PET-OMat-S (machine-learned potential) run on Gd1 Mn1 Si1 in P4/nmm, No. 129, +1% biaxial strain in (100), no Poisson relaxation finished: energy relative to the unstrained cell = 2.127 meV/atom, mean in-plane stress, positive in tension = 1.737 GPa
MACE-MPA-0 (machine-learned potential) run on ordered Sn0.125Ge0.125Si0.75 in I-4, No. 82, under biaxial strain of +1.2% in the (100) plane finished: energy relative to the unstrained cell = 2.471 meV/atom, mean in-plane stress, positive in tension = 1.446 GPa
MACE-MPA-0 (machine-learned potential) run on Si2 W1 Zr2 in P4/mbm, No. 127, under biaxial strain of +0.8% in the (001) plane finished: energy relative to the unstrained cell = 2.042 meV/atom, mean in-plane stress, positive in tension = 2.412 GPa
Stillinger-Weber (force field) run on Cd5Hg3Se6Te2 in R3m, +1.5% uniaxial strain along [1-100], other dimensions held finished: energy relative to the unstrained cell = 1.643 meV/atom, uniaxial stress, positive in tension = 1.190 GPa